Calculations on K₂RaAm₂O₇ (I4/mmm) with r2SCAN yield a magnitude of the spin contribution to the americium magnetic moment in the presence of SOC of 3.57 Bohr magnetons.
Calculations on GdAmV₂O₈ (I4̄m2) with r2SCAN yield a magnitude of the spin contribution to the gadolinium magnetic moment in the presence of SOC of 6.85 Bohr magnetons and a magnitude of the spin contribution to the americium magnetic moment in the presence of SOC of 5.21 Bohr magnetons.
Calculations on NaTl₂TiCl₆ (P1̄) with r2SCAN+U+rVV10 yield a magnitude of the spin contribution to the titanium magnetic moment in the presence of SOC of 0.83 Bohr magnetons.
Calculations on Pu2O2S (P63/mmc) with r2SCAN yield a magnitude of the spin contribution to the plutonium magnetic moment in the presence of SOC of 4.12 Bohr magnetons and a total m_s (with SOC) of 4.84 μB per formula unit.
With r2SCAN, we obtain for YbFeB₄ (Pbam) a magnitude of the spin contribution to the ytterbium magnetic moment in the presence of SOC of 0.21 Bohr magnetons and a magnitude of the spin contribution to the iron magnetic moment in the presence of SOC of 1.36 Bohr magnetons.
Calculations on TlAgOsCl₆ (C2) with r2SCAN+rVV10 yield a magnitude of the spin contribution to the osmium magnetic moment in the presence of SOC of 1.04 Bohr magnetons.
Calculations on Sr2CuAtO6 (C2/m) with r2SCAN yield a magnitude of the spin contribution to the copper magnetic moment in the presence of SOC of 0.60 Bohr magnetons.
Calculations on Cs2Ce2HfS6 (C2/m) with r2SCAN+rVV10 yield a magnitude of the spin contribution to the cerium magnetic moment in the presence of SOC of 0.96 Bohr magnetons and a total m_s (with SOC) of 1.98 μB per formula unit.